{"compound": "Ta2SnO6", "space_group": "C2/c", "system": "Cr substituting for Ta, 1 in 8", "method": "hybrid DFT (HSE06)", "remark": "doubtful: differences from other cells or methods may come from unequal k-meshes, smearings or other settings", "maximum local spin moment [Bohr magnetons]": 1.733}
{"compound": "Cr2MnZnF8(100) slab", "space_group": "C2/m", "system": "10.2 Å slab", "method": "hybrid DFT (HSE06)", "remark": "not the ground state", "maximum local spin moment [Bohr magnetons]": 4.408}
{"compound": "3R delafossite YCuO2", "system": "Rh replacing Cu, Rh doping level: 25%", "method": "vdW-DF-cx", "remark": "doubtful: differences from other cells or methods may come from unequal k-meshes, smearings or other settings", "maximum local spin moment [Bohr magnetons]": 1.446}
{"compound": "Ba5Co5O14", "space_group": "P-3m1", "method": "MGGAC", "remark": "doubtful", "maximum local spin moment [Bohr magnetons]": 3.125}
{"compound": "BaMnS2O8", "space_group": "R-3", "system": "Cl replacing O (3-fold site), 1-in-32 replacement", "method": "DFT (r2SCAN)", "maximum local spin moment [Bohr magnetons]": 4.456}
{"compound": "WMoVSe6", "space_group": "Cm", "system": "sheet, 2 layers", "method": "DFT (r2SCAN)", "maximum local spin moment [Bohr magnetons]": 0.942}
{"compound": "HfV2SnS8", "space_group": "Pm", "system": "sheet, 2 layers", "method": "HSE06+D3(BJ)", "maximum local spin moment [Bohr magnetons]": 1.141}
{"compound": "zircon-type ytterbium vanadate", "method": "HSEsol", "maximum local spin moment [Bohr magnetons]": 0.954}
{"compound": "SrInClBr2", "space_group": "P2_1/m", "system": "neutral Cl vacancy, supercell size: 30 atoms", "method": "DFT (r2SCAN)", "remark": "doubtful: a label or description may not fit the structure that was computed", "maximum local spin moment [Bohr magnetons]": 0.158}
{"compound": "BaCuNiF6", "space_group": "C2", "method": "DFT (LDA)", "maximum local spin moment [Bohr magnetons]": 1.738}
{"compound": "HfCrRuAl", "space_group": "F-43m", "method": "DFT (PBEsol)", "remark": "doubtful: the moment doesn't fit the electron count, so bands are partly filled on this k-mesh", "maximum local spin moment [Bohr magnetons]": 2.560}
{"compound": "MgLa2MnO6(11-20) slab", "space_group": "R-3", "system": "8.2 Å slab", "method": "DFT (PBEsol)", "remark": "doubtful: the result may have an error that comes from the set-up or the analysis", "maximum local spin moment [Bohr magnetons]": 2.432}
{"compound": "GeCr2VSeS5", "space_group": "P1", "method": "hybrid DFT (HSE06)", "maximum local spin moment [Bohr magnetons]": 2.985}
{"compound": "η-carbide-type Ti4Cu2O", "method": "hybrid DFT (HSE06)", "maximum local spin moment [Bohr magnetons]": 0.455}
{"compound": "Sr2CuCrO3S(100) slab", "space_group": "P4/nmm", "system": "9.7 Å slab", "method": "EV93", "maximum local spin moment [Bohr magnetons]": 2.757}
{"compound": "Rb3NiO2", "space_group": "P4_2/mnm", "method": "r2SCAN+rVV10", "maximum local spin moment [Bohr magnetons]": 0.845}
{"compound": "KGeVCl6", "space_group": "P312", "system": "(11-20) surface, 6.5 Å film", "method": "DFT (r2SCAN)", "remark": "doubtful: the result may have an error that comes from the set-up or the analysis", "maximum local spin moment [Bohr magnetons]": 1.760}
{"compound": "rhombohedral lanthanum cobalt manganese oxide", "method": "hybrid DFT (HSE06)", "maximum local spin moment [Bohr magnetons]": 3.101}
{"compound": "Sr3CaS4", "space_group": "Cmmm", "system": "P replacing S (next to 1 Ca and 5 Sr), 1-in-16 replacement", "method": "AK13", "remark": "doubtful: differences from other cells or methods may come from unequal k-meshes, smearings or other settings", "maximum local spin moment [Bohr magnetons]": 0.348}
{"compound": "A-site-ordered perovskite YMn3Al4O12", "method": "mTASK", "remark": "not the ground state", "maximum local spin moment [Bohr magnetons]": 3.992}
{"compound": "Na4NpO5", "space_group": "I4/m", "method": "DFT (r2SCAN)", "maximum local spin moment [Bohr magnetons]": 1.257}
{"compound": "mazorite (Ba3P2O8)", "system": "Sc replacing Ba (6-fold site), Sc doping level: 8.33%", "method": "DFT (r2SCAN)", "remark": "doubtful: the cells may differ in a second way, such as a distortion that only some of them made, so their differences needn't come from the stated change", "maximum local spin moment [Bohr magnetons]": 0.734}
{"compound": "LiFeAl2O6", "space_group": "C2/m", "system": "(010) surface, 4.2 Å film", "method": "hybrid DFT (HSE06)", "remark": "not the ground state", "maximum local spin moment [Bohr magnetons]": 3.011}
{"compound": "AgCrTiS4", "space_group": "P2", "method": "r2SCAN+rVV10", "maximum local spin moment [Bohr magnetons]": 2.824}
{"compound": "α-tellurium(IV) oxide", "space_group": "P4_12_12", "system": "Mo replacing Te, Mo doping level: 12.5%", "method": "DSH", "remark": "doubtful: differences from other cells or methods may come from unequal k-meshes, smearings or other settings", "maximum local spin moment [Bohr magnetons]": 1.258}
{"compound": "CaP2N4", "space_group": "Cc", "system": "Mo replacing P (site 2 of 2), 1-in-8 replacement", "method": "r2SCAN+D3(BJ)", "remark": "doubtful: differences from other cells or methods may come from unequal k-meshes, smearings or other settings", "maximum local spin moment [Bohr magnetons]": 0.465}
{"compound": "2H-copper aluminum dioxide", "space_group": "P6_3/mmc", "system": "Ta replacing Cu, Ta doping level: 25%", "method": "r2SCAN+rVV10", "remark": "doubtful: differences from other cells or methods may come from unequal k-meshes, smearings or other settings", "maximum local spin moment [Bohr magnetons]": 0.151}
{"compound": "Ca6ZrSe8", "space_group": "Fm-3m", "system": "neutral native Ca interstitial, supercell size: 30 atoms", "method": "DFT (LDA)", "maximum local spin moment [Bohr magnetons]": 0.000}
{"compound": "Y2MnAuC", "space_group": "P4/mmm", "system": "N replacing C, 1-in-6 replacement", "method": "DFT (r2SCAN)", "remark": "doubtful: the result may have an error that comes from the set-up or the analysis", "maximum local spin moment [Bohr magnetons]": 3.208}
{"compound": "Ba3Ca", "system": "(110)-oriented slab, about 14 Å thick, with europium in place of the outermost barium", "method": "hybrid DFT (HSE06)", "maximum local spin moment [Bohr magnetons]": 7.272}
{"compound": "La2FeAlO6", "space_group": "I4/m", "method": "hybrid DFT (HSE06)", "remark": "not the ground state", "maximum local spin moment [Bohr magnetons]": 4.146}
{"compound": "triclinic cupric tungstate(110) slab", "space_group": "P-1", "system": "3.4 Å slab", "method": "DFT (PBEsol)", "remark": "not the ground state", "maximum local spin moment [Bohr magnetons]": 0.587}